Simulation summary

## Bi2Se3O10 (space group C2/c), Sb substituting for Bi, 1 in 4
HSE results
lattice constant a: 16.36 Å
lattice constant b: 7.703 Å
lattice constant c: 8.137 Å
mean distance from the doped site to its 7 nearest neighbours: 2.503 Å
change in volume per atom: 0.465 %

## tetragonal intermetallic Ru2CoNi2Al5 (space group No. 123), ruthenium-site molybdenum, 1 in 8
r²SCAN results
remark: doubtful
largest spin moment on one atom: 1.409 μB

## orthorhombic Ta3MoS6Se2 (space group No. 44), neutral nitrogen interstitial defect, 24-atom cell
r2SCAN+D3(BJ) results
density of states within about 0.4 eV of the Fermi level: 0.310 states/eV per atom

## monoclinic W2S3Te (space group No. 10), two-dimensional crystal, 1 layer
r2SCAN+D3(BJ) results
remark: doubtful
hole mass (harmonic mean over directions): 2.859 m_e

## hexagonal intermetallic Ru7Ir3 (space group No. 187), ruthenium-site copper (site 1 of 4), 4.76% Cu
SCAN+rVV10 results
density of states within about 0.4 eV of the Fermi level: 0.835 states/eV per atom

## monoclinic Sc6AsP2Sb3 (space group No. 12)
r²SCAN results
density of states within about 0.4 eV of the Fermi level: 0.197 states/eV per atom
highest zone-centre vibration of the computed cell: 289.6 cm⁻¹
energy of mixing from Sc2AsSb and Sc2PSb in the R-3m structure: 1.731 meV/atom

## monoclinic HfZr2TaSe8 (hafnium zirconium tantalum selenide) (space group No. 10)
DFT-LDA results
density of states within about 0.4 eV of the Fermi level: 0.325 states/eV per atom

## ScIn2AlN4 (space group I-4), (100) surface, 12.0 Å film
GGA-PBEsol results
ionization energy: 5.29 eV

## ThCr2Si2-type SrRh2As2, (101) slab, 11.4 Å film
r2SCAN+SOC results
work function: 4.26 eV

## cubic Pt4Se3S (space group No. 221)
r²SCAN results
volume: 17.6 Å³/atom

## rhombohedral Pt2NiGe4 (platinum nickel germanide) (space group No. 166), (11-20) slab, 3.9 Å film
MACE-MPA-0 (machine-learned potential) results
surface energy: 0.82 J/m2

## monoclinic intermetallic RuIr2Co (space group No. 8)
PET-OMat-S (machine-learned potential) results
shear modulus (Hill average): 127.1 GPa
Young's modulus (Hill average): 327.4 GPa
Poisson's ratio (Hill average): 0.288
longitudinal speed of sound in a polycrystal: 5.050 km/s
transverse speed of sound in a polycrystal: 2.757 km/s
elastic Debye temperature: 384.3 K